crystal; space group; system; theory; remark; result
O vacancy near the interface of a SiO2 layer on the polar faces of GaN; -; 4.4 Å inside the a-SiO2 layer, measured from interface 1 with the Ga-face (0001) of GaN, site bonded to 2 Si atoms, with the Fermi level at the GaN VBM and the O2 molecule as the chemical-potential reference; hybrid DFT (HSE06); "one site in one model; the defect moves or rebonds away from this site; not converged with the cell's size; not checked against measurements"; E^f (q = +2) -1.76 eV
AuGa2; Fm-3m, no. 225; -; hybrid DFT (HSE06); not checked against measurements; "spin-summed Fermi surface area 29.2 Å⁻²; ⟨v_F⟩ 14.2 ×10⁵ m/s; Fermi-level DOS per atom 0.263 states/(eV atom)"
W at a (11-24)[1-100] STGB in hcp Ru; -; solute coverage of 1.55 nm⁻²; DFT (r2SCAN); this method missed its lab check; lowest segregation energy E_seg,min with respect to the most stable solute site in bulk Ru (negative if bound) -0.10 eV
amorphous oxide with a metal composition of In:Ga:Zn = 1:2:1; -; O atom (bonded to 4 In at 2.11 to 2.50 Å), quenched sample no. 4, free of defects; HSE06 on r2SCAN geometries; "such values missed their lab check; a learned potential made the glass"; ¹⁷O quadrupole coupling constant (C_Q) 2.44 MHz
the gas-phase ligand exchange Ni(EtCp)2 + AlH3 → NiH(EtCp) + AlH2(EtCp); -; -; ωB97X-D3(BJ); -; "length of the newly formed Ni–H bond in the first product 1.54 angstrom; BO_Mayer(Ni–H) of the new bond in product 1 0.95; q_Ni (Hirshfeld, product 1) 0.20 e; r_Al–C (new bond in product 2) 2.22 angstrom; Mayer bond order (MBO) of the newly formed Al–C bond in the second product 1.87; Hirshfeld charge on Al in the second product 0.39 e"
isolated neutral Rb–Hg atom pair; -; lowest electronic state identified; scalar-relativistic r2SCAN; -; "highest occupied molecular orbital (HOMO) energy at r = 2.4 Å -2.29 eV; highest occupied molecular orbital (HOMO) energy at r = 2.6 Å -2.30 eV; highest occupied molecular orbital (HOMO) energy at r = 2.8 Å -2.33 eV; highest occupied molecular orbital (HOMO) energy at r = 3 Å -2.36 eV; highest occupied molecular orbital (HOMO) energy at r = 3.25 Å -2.40 eV; highest occupied molecular orbital (HOMO) energy at r = 3.5 Å -2.44 eV"
HfO2; Pca21, no. 29; beryllium incorporated on the hafnium sublattice, chemical potentials referenced to the elemental phases; hybrid DFT (HSE06); "a hybrid suits this metal reservoir poorly; not checked against measurements"; "energy of defect formation with the Fermi level at the gap centre 5.33 eV; stable charge state q at midgap E_F -2 e; E_form at the VBM (q = 0) 8.21 eV; E_form at the VBM (q = -2) 11.41 eV"
the aqueous equilibrium [Sb(OH)6]⁻ + H2O2 ⇌ [Sb(HO2)(OH)5]⁻ + H2O; -; ligand, in any protonation state: peroxide; ωB97M-V/SMD//B3LYP-D4 with 12 explicit outer waters; not checked against measurements, and ωB97M-V/SMD's mean absolute error on binding constants is 1.8 log units; "log_10 K (25 °C) 1.9; ΔG° of reaction at 25 °C -10.6 kJ/mol"
InGaZnO4 (amorphous); -; "O atom (bonded to 2 In and 1 Ga; 3.67 Å from the defect) at an O vacancy holding one H (charge -1; as H on metal; the missing O was bonded to 1 In, 1 Ga and 2 Zn; nearest metals Ga at 2.0 Å, In at 2.1 Å, Zn at 2.3 Å, Zn at 2.4 Å and In at 3.6 Å)"; HSE06 on r2SCAN geometries; "such values missed their lab check; a learned potential made the glass; it may ionize in a larger cell; metals trap two of the electrons, and in HSE06 such forms are almost never as stable as charge +1"; ¹⁷O quadrupole coupling constant (C_Q) 5.63 MHz
MgO; -; gold incorporated on the magnesium sublattice, global-minimum configuration found for each charge state; DD-r2SCAN; not checked against measurements; relaxation volume of the defect with charge 0 10.1 Å³
amorphous gallium zinc oxide with an atomic Ga:Zn ratio of 1:1; -; "Ga atom (neighbours O at 1.81, 1.83, 1.87 and 1.90 Å; nearest metal Zn at 3.05 Å; 4.19 Å from the defect) at an O vacancy (charge +1; the missing O was bonded to 2 Ga and 1 Zn; nearest metals Ga at 1.6 Å, Zn at 2.6 Å, Ga at 2.7 Å, Ga at 3.1 Å and Zn at 3.2 Å)"; LAK on r2SCAN geometries; "a learned potential made the glass; this form is never the stable one in HSE06"; "integrated s spin density within the atom's PAW sphere 0.005 electrons; α minus β p-electron population in the atom's PAW sphere 0.006 electrons; d-projected spin population within the atomic PAW sphere 0.002 electrons"
N vacancy near the interface of a Si3N4 layer on the polar faces of Al0.25Ga0.75N; -; N-face (000-1) Al0.25Ga0.75N/a-Si3N4 interface 2, site 4.0 Å into the Si3N4, bonded to 3 Si; hybrid DFT (HSE06); "one site in one model; a metastable level; the defect moves or rebonds away from this site; this method missed its lab check; includes rebonding"; "E_T,vert(0→-1) − E_V(Al0.25Ga0.75N) 4.48 eV; reorganisation energy released in charge state -1 after vertical charge transition from 0 1.61 eV; E_T,vert(-1→0) − E_V(Al0.25Ga0.75N) 1.22 eV; reorganisation energy released in charge state 0 after vertical charge transition from -1 1.64 eV; ΔQ (0/-1) 8.1 amu^½ Å"
reaction SiF2N(CH3)2* → N(CH3)2* + SiF2* on Si-terminated PtSi(011) (axes b < a < c); -; -; harmonic transition-state theory on optB88-vdW//rev-vdW-DF2; the same calculation in rev-vdW-DF2 missed its lab check on barriers; "200 °C forward rate constant, log10(k/s⁻¹) 6.7; 300 °C forward rate constant, log10(k/s⁻¹) 7.9; 400 °C forward rate constant, log10(k/s⁻¹) 8.7; log10 of the reverse reaction rate per site in s⁻¹ at unit coverages and 300 °C 7.7"
β-Si3N4(0001) with surface group densities of 6.0 nm⁻² for NH2 and 6.0 nm⁻² for NH; -; "etch step (*N)SiF3 + H2(g) → *NH + SiHF3(g) (H2 breaking the last Si-N back bond; once the site has reacted with 2 HF; the site also has a dative bond), computational cell spanning 1.50 nm² in the surface plane"; HSE06-D3(BJ)//r2SCAN+rVV10; "not checked against measurements; the reference surface relaxed to a lower form"; "adsorption energy E_ads before reaction (negative = exothermic) -0.08 eV; relative energy of the separated products (separated reactants = 0) 0.71 eV; reaction energy ΔE_r (free reactants to adsorbed products, desorption excluded) 0.10 eV; energy required to desorb the volatile reaction product 0.61 eV"
gas-phase dissociative ionization e⁻ + Ir(EtCp)(CO)2 → Ir(EtCp)(CO) + CO⁺ + 2 e⁻; -; -; B2GP-PLYP-D3(BJ)//ωB97X-D3(BJ); "not checked against measurements; a ground state's spin is unsure"; thermochemical threshold at 0 K 17.25 eV
rutile TiO2 with 2 Sc for Ti and 2 interstitial Li in 8 formula units; -; lowest arrangement found, stress-free, space group C2, the ideal rutile cell's axes a ≤ b, single domain at 0 K and fixed strain; r2SCAN+rVV10 with PBEsol's Born charges and ε∞; "this method missed its lab check; the cell is polar, so this may be a frozen ferroelectric's response; undoped rutile TiO2 comes out much too soft"; "effective dielectric constant along the c axis over a ±1 MV/cm field range 74.0; field-induced polarisation along c at 1 MV/cm, stiffer sense 5.70 μC/cm²; W_st at 1 MV/cm (along c, stiffer sense) 2.79 J/cm³; P(1 MV/cm) − P(0) along c in the softer sense 7.23 μC/cm²; ESD at 1 MV/cm (along c, softer polarity) 3.79 J/cm³"
the gas-phase dissociative ionization e⁻ + CHF2O → CHF2 + O⁺ + 2 e⁻; -; parent molecule: difluoromethoxy radical; CCSD(T)//ωB97X-D3(BJ); not checked against measurements; thermochemical threshold at 0 K 17.69 eV
polar orthorhombic (Pca21) HfO2 with Ce on 6.25% of the cation sites; -; (001) film at 0% biaxial strain, one quasi-random Hf30Ce2O64 cell, single domain, axis 1 the long one and 3 along the polarization as counted from fluorite; r2SCAN+rVV10; not checked against measurements; "elastic stiffness C44 95 GPa; elastic stiffness C55 93 GPa; elastic stiffness C66 133 GPa"
nitrogen at the coincidence-lattice interface of copper (111) with the tantalum-terminated (0001) face of WC-type TaN; -; solute replacing the most open Cu atom, one per 0.66 nm², 4:3 surface-cell coincidence, 30° rotation, strain on TaN -0.6% and -0.6%; DFT (r2SCAN); "not checked against measurements; an idealized interface, with no sites tried inside the TaN; the solute relaxes over 1 Å off that site"; solute binding energy relative to an interstitial site in bulk Cu, negative if bound -2.42 eV
first transition state in the aqueous cleavage of the Si-N bond of Si(NH2)3-N(SiH3)2 (a cluster model of silicon nitride) by acetic acid; -; "3 further explicit waters, etchant at 1 mol/L, associative path; at this point: Si-O forms"; ωB97M-V/SMD//B3LYP-D4; -; "Wiberg bond index of the Si–N bond to the leaving group 0.79; intrinsic atomic orbital partial charge on the central silicon atom 1.75 e; IAO partial charge of the leaving nitrogen atom -1.32 e; forming-bond Si–O Wiberg index 0.05"
the transition state of the gas-phase ligand exchange Pt(MeCp)(CH3)3 + SiH2Cl2 → PtH(MeCp)(CH3)2 + SiHCl2CH3; -; singlet path; ωB97X-D3(BJ); -; "r_Pt–C (breaking bond) 2.12 angstrom; Mayer bond order (MBO) of the Pt–C bond being broken 0.81; r_Si–H (breaking bond) 1.65 angstrom; Mayer bond order (MBO) of the Si–H bond being broken 0.52; r(Pt–H) for the bond being formed 1.68 angstrom; MBO(Pt···H) for the bond being formed 0.39"
reaction Ir(C2H4)2(Cp)* + O* → Ir(C2H4)2* + cyclo[CH(O)CHCHCHCH]* on Ir(111); -; -; r2SCAN+rVV10//rev-vdW-DF2; this method puts whole depositions too far uphill; reaction energy relative to isolated adsorbed species, without coadsorbate interactions -2.56 eV
the gas-phase dissociation WCl5(NHMe)⁻ → WCl4(NHMe)⁻ + Cl; -; -; ωB97M-V//ωB97X-D3(BJ); "not checked against measurements; far from the other functionals"; dissociation energy at 0 K 2.70 eV
substitutional Si (Ni site) at the (011) twin boundary of NiSi in the MnP structure; -; solute coverage of 1.51 nm⁻²; RPBE; not checked against measurements; ΔE_seg, most stable site, referenced to the like site in bulk NiSi (negative for binding) -0.31 eV